Simulation summary

Within PBEsol, rhombohedral RhNb4 [R-3m, #166] is found to have a compression modulus of 207 GPa. Within r²SCAN, BaPd4O8 [R-3m] is found to have a ΔEf of -0.84 eV per atom. Within HSE06, Pd5PtGe3 [Amm2] is found to have a volume per atom of 15.0 Å3/atom. cubic BiBaK [F-43m, #216] was studied in WC, where its volume per atom equals 47.3 Å3/atom. Within r²SCAN, orthorhombic Al4GeHfO10 [Amm2, #38] (pressurized to 10 GPa) (remark: without LO-TO splitting) is found to have a maximum zone-center phonon frequency (no LO-TO splitting) of 947 cm-1. tetragonal Au4Mg3Ca [P4/mmm, #123] was studied in HSE06, where its electronic density of states near the Fermi level (within about 0.2 eV) equals 0.258 states/eV per atom. tetragonal Cu2CdSiSe4 [I-42m, #121] was studied in HISS, where its electron effective mass equals 0.16 m_0. Within PBEsol, K2GeH6 [Fm-3m] (remark: without LO-TO splitting) is found to have a maximum zone-center phonon frequency (no LO-TO splitting) of 1651 cm-1.